When the (010) V3B4 surface in Immm (6.0 Å thick) is calculated with r2SCAN meta-GGA, the magnetic moment per atom is 0.29 μB/atom.

When Ag4Al5 in I4/mmm is calculated with DFT-LDA, the N(E) within ~0.2 eV of EF is 0.348 states/eV per atom.

We ran HSE06 hybrid DFT on the (110) Sr3CaZn2 surface in P4/mmm (5.5 Å thick) (remark: doubtful) and found that its N(E) within ~0.2 eV of EF is 0.734 states/eV per atom.

When a Cr-for-Mn substitution (Cr_Mn) in Tl2MnSnCl6 in R-3 (1 out of 4) is calculated with r2SCAN meta-GGA (remark: not the ground state), the a is 7.454 Å, the unit-cell parameter c is 17.60 Å, the mean dopant–neighbour distance over the 6 closest atoms is 2.464 Å and the ΔV_atom/V_atom is -1.064 %.

When the (010) CuHgInTe3 surface in Cm (4.4 Å thick) is calculated with HISS, the calculated smallest direct gap is 2.150 eV.

We ran HSE06 hybrid DFT on a neutral H interstitial defect (H_i) in Sr2WAgO6 in C2/m (cell size N_atoms = 30) (remark: doubtful: a missing or small moment may come from starting with too little spin, or none) and found that its N(E) within ~0.4 eV of EF is 0.176 states/eV per atom.

When antiperovskite Ba3SnO is calculated with DFT-LDA, the bulk modulus is 45 GPa.

We ran r2SCAN meta-GGA on the (11-20) Co2Ag2Cu surface in R3m (6.6 Å thick) and found that its surface energy γ is 1.24 J/m^2.